Simulation summary

formula	space group	functional	remark	result
MnPt₄CuGa₂	P4/mmm, no. 123	r2SCAN	-	largest spin moment within a sphere 3.97 μB
YCuGa₂	Cmcm, no. 63	r2SCAN	-	width of hyperbolic range 0.00 eV; mean interband ε2 from 800 to 2500 nm 24
KCo(HCO2)3	P6322	r2SCAN+U	-	energy of formation -1.21 eV per atom
K₃In₄Br₈	C2/m, no. 12	r2SCAN+rVV10 shifted to the HSE06 gap	-	refractive index at 589 nm (perpendicular to the ab plane) 2.12; refractive index at 589 nm (along b) 2.14; refractive index at 589 nm (along a) 2.17
Rb₂Cu₃NiF₁₂	C2, no. 5	r2SCAN+U	-	energy of formation -2.15 eV per atom
ZnCo₄O₈	C2/m, no. 12	r2SCAN+U	-	density 5.39 g/cm³
Cu2AsS3	Cc	r2SCAN	metallic, and in good metals electrons carry most of the heat	bulk over shear modulus 3.39; longitudinal sound speed 4.23 km/s; transverse sound speed 1.95 km/s; mean sound speed 2.19 km/s; Debye temperature 246 K; minimum lattice thermal conductivity 0.64 W/(m K)
Sr₂Pd₃Ge	R-3m, no. 166	r2SCAN	-	plasma frequency 4.27 eV; rms Fermi velocity 5.91 ×10⁵ m/s; resistivity times mean free path 17.4 ×10⁻¹⁶ Ω m²; lowest plasma frequency 3.61 eV; highest plasma frequency 5.36 eV; resistivity times mean free path along best axis 11.7 ×10⁻¹⁶ Ω m²
NpPu₄O₁₀	I4/m, no. 87	r2SCAN shifted to the HSE06 gap	-	refractive index at long wavelengths 2.48; electronic permittivity 6.14; refractive index at 589 nm 2.84; birefringence at long wavelengths 0.008; birefringence at 589 nm 0.038; onset of direct absorption at 1 per μm 2.33 eV
SrPdAgSb₂	I-4m2, no. 119	r2SCAN+rVV10	-	volume 24.5 Å³ per atom
TaIrCu	Imm2	r2SCAN	-	interband ε2 (0.5 eV) 10; interband ε2 (0.75 eV) 13; interband ε2 (1 eV) 16; interband ε2 (1.25 eV) 28; interband ε2 (1.5 eV) 26; interband ε2 (2 eV) 17
AgBiIn₄Se₈	R3m, no. 160	r2SCAN+rVV10	-	mean Bader charge (Ag) 0.36 e; mean Bader charge (Bi) 1.18 e; mean Bader charge (In) 1.23 e; mean Bader charge (Se) -0.81 e
Ni7GeSb2	I4/mmm	r2SCAN	-	mean Bader charge (Ni) -0.09 e; mean Bader charge (Ge) 0.19 e; mean Bader charge (Sb) 0.23 e
Hf₂MnAl₃	P6₃/mmc, no. 194	r2SCAN	-	theoretical band gap with spin-orbit coupling 0.00 eV
BiNi₄O₈	R-3, no. 148	HSE06	-	theoretical band gap 0.67 eV
Ni₅GeSe₂	I4/mmm, no. 139	r2SCAN+rVV10	-	colour CIELAB (L*) 83; colour CIELAB (a*) -1; colour CIELAB (b*) 5; colour CIELAB (C*) 5
CrFe₂Pd₆	Fmmm, no. 69	r2SCAN	-	net moment 0.50 μB per atom
Y2Rh2Cu	Immm	r2SCAN	-	volume 19.3 Å³ per atom
HgAlBr4	P-1	r2SCAN+rVV10 shifted to the HSE06 gap	-	refractive index at long wavelengths 2.00; electronic permittivity 3.99; refractive index at 589 nm 2.09; birefringence at long wavelengths 0.244; birefringence at 589 nm 0.330; Abbe number 14
Hf₃CuO	Cmcm, no. 63	r2SCAN	-	interband ε2 (0.5 eV) 34; interband ε2 (0.75 eV) 22; interband ε2 (1 eV) 19; interband ε2 (1.25 eV) 21; interband ε2 (1.5 eV) 23; interband ε2 (2 eV) 19
LaV2Fe9	R-3m	r2SCAN	-	elastic constant (C11) 198 GPa; elastic constant (C12) 87.7 GPa; elastic constant (C13) 76.4 GPa; elastic constant (C33) 262 GPa; elastic constant (C44) 69.1 GPa; elastic constant (C14) 11.7 GPa
CrZn₆	Fm-3m, no. 225	r2SCAN	-	quadrupole coupling size (Zn) 22.1 MHz; highest NQR line (Zn) 6.37 MHz
Hf₄IrCu	Cmmm, no. 65	r2SCAN	-	unscreened plasma energy of free electrons 3.33 eV; least unscreened plasma energy over polarisations 3.23 eV; lowest plasmon 16.20 eV; sunlight absorbed by an opaque piece 40 %; daylight through a 10 nm film 20 %; width of hyperbolic range 0.00 eV
Ni₂VSe₃	P2₁/m, no. 11	r2SCAN+rVV10	-	energy of formation -0.56 eV per atom
CsAu(N₃)₄	C2/c, no. 15	r2SCAN	-	mean electron mass 4.70 electron masses
HfTi₄N₆	Cmcm, no. 63	r2SCAN	-	states at the Fermi level 0.33 per eV per atom
C₂H₁₀Ce₂F₁₀N₂	C2/c, no. 15	r2SCAN+rVV10	-	electrons per atom (filled shells, N 2p) 4.1; band centre from the valence band top (filled shells, N 2p) -5.25 eV; electrons per atom (filled shells, H 1s) 0.6; band centre from the valence band top (filled shells, H 1s) -4.65 eV; electrons per atom (filled shells, Ce 5d) 1.1; band centre from the valence band top (filled shells, Ce 5d) -2.41 eV
NiPS	Pca21	r2SCAN	-	electrons per atom (filled shells, Ni 3d) 8.7; band centre from the Fermi level (filled shells, Ni 3d) -3.12 eV; electrons per atom (filled shells, P 3p) 3.4; band centre from the Fermi level (filled shells, P 3p) -4.72 eV; electrons per atom (filled shells, S 3p) 4.5; band centre from the Fermi level (filled shells, S 3p) -5.00 eV
Sr₆Te₅	C2/m, no. 12	r2SCAN+rVV10	-	elastic constant (C11) 56.5 GPa; elastic constant (C12) 15.8 GPa; elastic constant (C13) 21.1 GPa; elastic constant (C22) 55.7 GPa; elastic constant (C23) 20.8 GPa; elastic constant (C33) 50.7 GPa
SrGeTeO₆	P312, no. 149	r2SCAN shifted to the HSE06 gap	-	refractive index at 589 nm (across c) 1.82; refractive index at 589 nm (along c) 1.77
FrCuS3	C2/c	r2SCAN + spin-orbit coupling	-	valence spin splitting 0.00 meV; valence spin splitting coefficient α 0.00 eV Å; conduction spin splitting 0.00 meV; conduction spin splitting coefficient α 0.00 eV Å
ScZrZn	I4mm, no. 107	r2SCAN	-	reflectance (450 nm) 57 %; reflectance (550 nm) 55 %; reflectance (633 nm) 56 %; reflectance (650 nm) 55 %